compound	space group	theory	result
Y5NiIn2	Pbam, orthorhombic	r2SCAN	mean Bader basin volume (Y) 19.5 Å³; mean Bader basin volume (Ni) 34.1 Å³; mean Bader basin volume (In) 41.5 Å³
Zr3Au2Zn7	R-3m, rhombohedral	r2SCAN	mean Bader basin volume (Zr) 16.7 Å³; mean Bader basin volume (Au) 21.2 Å³; mean Bader basin volume (Zn) 15.3 Å³
BaCaAu2Ge2	P-3m1, trigonal	r2SCAN	mean Bader basin volume (Ba) 28.0 Å³; mean Bader basin volume (Ca) 12.6 Å³; mean Bader basin volume (Au) 28.4 Å³; mean Bader basin volume (Ge) 23.9 Å³
HfP2Se6	R3, rhombohedral	r2SCAN+rVV10	mean Bader basin volume (Hf) 13.7 Å³; mean Bader basin volume (P) 14.9 Å³; mean Bader basin volume (Se) 33.0 Å³